{"compound": "V_GaH_3 complex near the Al2SiO5/GaN(0001) interface", "system": "3.5 Å into the GaN from interface 1, the Ga face, (0001), of GaN against Al2SiO5", "method": "r²SCAN", "remark": "one site in one model; this method missed its lab check", "N–H interatomic distance, q = 0 [Å]": 1.022, "ω_e of the N-H stretch, charge state 0 [cm⁻¹]": 3377, "N-H stretching-mode wavenumber including anharmonicity, charge state 0 [cm⁻¹]": 3203, "harmonic N–²H stretching frequency, charge state 0 [cm⁻¹]": 2468, "N-D local vibrational mode (LVM) frequency with anharmonic correction, charge state 0 [cm⁻¹]": 2375}